{"compound": "PtSn₂S₆", "space_group": "P3̄1m, trigonal", "method": "HSE06+D3", "net magnetization [μ_B/atom]": 0.00}
{"compound": "SrPb₄Se₅", "space_group": "I4/m, tetragonal", "method": "r2SCAN+rVV10", "compression modulus [GPa]": 53}
{"compound": "yttrium palladium borocarbide (110) surface", "space_group": "I4/mmm, tetragonal", "method": "r²SCAN", "workfunction [eV]": 3.86}
{"compound": "Sr₃Ni₂(CN₂)N₂", "space_group": "P4̄m2, tetragonal", "method": "r²SCAN", "calculated density [g cm⁻³]": 4.66, "energy relative to competing phases [meV/atom]": 43, "E_coh [eV/atom]": 4.89, "total DOS at the Fermi energy [per eV per atom]": 0.26}
{"compound": "Pt₇I₈Br₆", "space_group": "P1, triclinic", "method": "r²SCAN", "modulus of elasticity in shear [GPa]": 5, "Young's modulus [GPa]": 12}
{"compound": "CuBeSi3As5", "space_group": "P1", "method": "r²SCAN", "modulus of elasticity in shear [GPa]": 56, "Young's modulus [GPa]": 138}
{"compound": "CaPt2Al2", "space_group": "I4/mmm", "system": "(001) surface", "method": "r²SCAN", "surface energy σ [J m-2]": 1.28}
{"compound": "FeGa₂N₃", "space_group": "Pmn2₁, orthorhombic", "method": "r²SCAN", "average volume per atom [Å³ per atom]": 11.3}
{"compound": "AuGa5Te8", "space_group": "P-42m", "system": "temperature: 600, bands: hse06, carriers: holes, doping: 19", "method": "r2SCAN's bands fitted to HSE06's (with spin-orbit coupling)", "band gap used in the calculation (HSE06 with spin-orbit coupling) [eV]": 0.76}
{"compound": "RaNiO₃", "space_group": "P6₃/mmc, hexagonal", "system": "temperature: 300", "method": "Boltzmann equation in r2SCAN+U", "Tr(κph)/3 at 300 K from the phonon Boltzmann equation at the r2SCAN+U level [W m-1 K-1]": 20.62, "smallest principal value of the r2SCAN+U lattice thermal conductivity tensor at 300 K [W m-1 K-1]": 3.29, "lattice thermal conductivity anisotropy κ_max/κ_min at 300 K (r2SCAN+U)": 16.8, "average frequency-normalised phonon broadening at 300 K at the r2SCAN+U level [%]": 1.4, "relative contribution of phonon coherences to the lattice thermal conductivity at 300 K (BTE, r2SCAN+U) [%]": 1.22}
{"compound": "MgTaNb2O3", "space_group": "P4/mmm", "system": "(111) surface", "method": "r²SCAN", "surface energy σ [J m-2]": 0.04}
{"compound": "LiMg₆Ga₂AlTe₉", "space_group": "P2/c, monoclinic", "method": "r2SCAN+rVV10 with independent particles and HSE06's gap, where absorption reaches 1 per μm", "absorption onset (α = 1 μm⁻¹) [eV]": 1.27}
{"compound": "WBSe₃", "space_group": "P3̄m1, trigonal", "system": "carriers: holes", "method": "PBEsol, with HSE06's band energies", "hole mobility along the highest-mobility axis (full matrix elements) [cm²/(V s)]": 460, "basal-plane hole mobility [cm²/(V s)]": 460, "μh along c (tetragonal, trigonal or hexagonal) [cm²/(V s)]": 260, "p-type weighted mobility μp(md*/m0)^(3/2) [cm²/(V s)]": 200, "τm (holes) [fs]": 150, "magnitude of the Seebeck coefficient at a hole concentration of 10¹⁸ cm⁻³ in that model [uV/K]": 370}
{"compound": "BaBO3", "space_group": "Pnma", "method": "r²SCAN", "computed electronic band gap [eV]": 0.98}
{"compound": "MnCoZn₂ (112) surface", "space_group": "I4/mmm, tetragonal", "method": "r²SCAN", "surface energy σ [J m-2]": 1.59}
{"compound": "Rb₁₁Ag₃O₅", "space_group": "R3m, rhombohedral", "system": "wavelength: 633, thickness: 10", "method": "r2SCAN, for the best-conducting or the mean polarisation", "lowest plasmon energy (best-conducting or mean polarization) [eV]": 1.83}
{"compound": "tungsten aluminium boride", "space_group": "Cmcm, orthorhombic", "system": "gap: HSE06, wavelength: 365, period: 100, width: 30, height: 150", "method": "PBEsol, with independent particles", "film refractive index at 365 nm": 4.05, "k_film(365 nm)": 2.65}
{"compound": "silicon sesquitelluride (010) surface", "space_group": "P1, triclinic", "method": "r²SCAN", "surface energy σ [J m-2]": 0.03}
{"compound": "ZnIn₂SnP₄", "space_group": "I4̄2m, tetragonal", "method": "r²SCAN", "largest eigenvalue of κ_lat (r2SCAN, phonon BTE, T = 300 K) [W m-1 K-1]": 38.65}
{"compound": "W3B2", "space_group": "Immm", "method": "GGA-PBEsol", "average volume per atom [Å³ per atom]": 11.6}
{"compound": "germanium(II) selenide", "space_group": "P2₁3, cubic", "experiment": "GeSe (Pnma): formation enthalpy = -50.3 kJ/mol (298.15 K)", "method": "r²SCAN", "formation energy per atom [eV/atom]": -0.18}
{"compound": "Sc₂Ti₂O₇", "space_group": "Cm, monoclinic", "method": "r²SCAN", "net magnetization [μ_B/atom]": 0.00}
{"compound": "BaYb₃O₄", "space_group": "R3̄m, rhombohedral", "method": "r²SCAN", "average volume per atom [Å³ per atom]": 15.2}
{"compound": "Sr₄Mg₃Zn₅N₈", "space_group": "P3m1, trigonal", "system": "gap: HSE06, wavelength: 193, period: 100, width: 30, height: 150", "method": "Meep, on r2SCAN with the gap of HSE06", "wire grid polarizer contrast ratio at 193 nm [dB]": 40.1, "wire-grid polarizer transmittance at 193 nm [%]": 29}